Simulation summary

r²SCAN+rVV10 run on non-crystalline Sc₂O₃, reaction Sc-O + H2O → Sc-OH + H-O of one molecule with one Sc-O bond, one bond selected for low ETS, r = 2.02 Å, CN(attacked Sc) = 6 O, CN(leaving O) = 3 Sc, θ(Sc–O–Sc) = 98° and 123° relative to the bond (remark: a learned potential made the glass; other bonds change too) finished: ZPE correction to the energy of the reactant complex (relative to the isolated molecule and pristine glass) = 0.05 eV
r²SCAN+rVV10 run on porous methylated silica glass (SiCOH) containing two CH3 groups per three Si (modeled by Si₂₇C₁₈O₄₅H₅₄), reaction Si-O + H2O → Si-OH + H-O of one molecule with one Si-O bond, at one 1.63 Å bond selected for a low product energy, attacked Si coordinated by 3 O and 1 C, leaving O by 2 Si, Si–O–Si angle 160° (remark: the glass is a bond-switching model) finished: ZPE correction to the energy of the reactant complex (relative to the isolated molecule and pristine glass) = 0.07 eV, ZPE correction to the reaction energy (from the gas-phase molecule and pristine glass) = 0.11 eV
r²SCAN+rVV10 run on glassy SiO_x at x = 1.5 (Si₄₄O₆₆ structural model), reaction Si-Si + HF → Si-F + H-Si of one molecule with one Si-Si bond, at a 2.33 Å bond chosen as representative, where the Si under attack is bound to 1 O and 3 Si and the departing Si to 3 O and 1 Si, the latter's back bonds at 105°, 110° and 115° to the bond (remark: the glass is a bond-switching model) finished: ZPE correction to the energy of the reactant complex (relative to the isolated molecule and pristine glass) = 0.08 eV, ZPE correction to the reaction energy (from the gas-phase molecule and pristine glass) = 0.06 eV
r²SCAN+rVV10 run on amorphous Si₄₄N₆₂H₂₆ (a model of SiN:H at 20 at.% H concentration), reaction Si-H + H2S → Si-SH + H2 of one molecule with one Si-H bond, one 1.47 Å bond chosen for a low-energy saddle point, first coordination shell 1 H + 3 N around the attacked Si and 1 Si around the leaving H (remark: the glass is a bond-switching model) finished: ZPE correction to the energy of the reactant complex (relative to the isolated molecule and pristine glass) = 0.05 eV, zero-point vibrational energy correction to ΔE_rxn (from the separated molecule and glass, by-product taken out to the gas phase) = -0.10 eV